Simulation summary

Q: What does HSE06 give for Ta replacing Hf next to Sc replacing Hf in ferroelectric orthorhombic HfO₂ (charge +1, spin 1/2, about C1 symmetry, nucleus: O with 3 Hf at 2.01 to 2.23 Å, 2.57 Å from the atom with the most spin) (remark: the electron may be partly the host's own)?
A: The ¹⁷O hyperfine coupling (Axx + Ayy + Azz)/3 is -13.8 MHz, the A_dip(¹⁷O) (A∥ = A_iso + 2A_dip) is -14.5 MHz, the ¹⁷O quadrupolar coupling constant CQ is 2.04 MHz, the EFG asymmetry (Vxx − Vyy)/Vzz is 0.68, the atomic spin population (Voronoi partitioning) is 0.083 electrons and the net s-electron spin within the atom's projector augmented-wave sphere is 0.002 electrons.

Task: estimate the r2SCAN+rVV10 result for a regular Al–Sn bond near the a-Al₂O₃/SnO(001) interface (0.7 Å into the SnO from interface 1, total charge 0, reaction: Al-Sn + HF → Al-F + H-Sn) (remark: one path at one site in one model; may include a change elsewhere in the stack; more than one step, with one saddle converged; the end differs between HSE06 and r2SCAN; not checked against measurements).
Answer: reverse energy barrier 1.62 eV

Q: What does HISS give for interstitial H in amorphous SnO2 (156-atom sample no. 5) (remark: a learned potential made the glass; the activation energy is too high, to judge by measurements on In-Ga-Zn oxides)?
A: The Em (long-range, from the deepest site), q = +1 is 1.23 eV.

Q: What does r2SCAN+rVV10 on r2SCAN geometries give for an La atom inserted into amorphous WO₃ (EF = Eg/2 above the VBM) (remark: not checked against measurements; a learned potential made the glass)?
A: The energetically favored charge state is 3 e.